First-principles data

compound & symmetry & method & result \\
\hline
Cd2Al8Sb2AsP5Se2 & Pm & EV93 & orientationally averaged effective hole mass (harmonic average) 0.346 m_0 \\
orthorhombic BaSrCa₂Zn₂N₄ & #38 & DFT (PBEsol) & orientationally averaged effective hole mass (harmonic average) 0.679 m_0; G_H 30.53 GPa; Young's modulus E in the Hill approximation 79.95 GPa; frequency of the highest optical mode at Γ in the computed cell 689.7 cm^-1; SrCaZnN₂–BaCaZnN₂ mixing energy (I4mm endmembers as reference) 11.88 meV atom⁻¹; Poisson's ratio (Voigt–Reuss–Hill average) 0.309 \\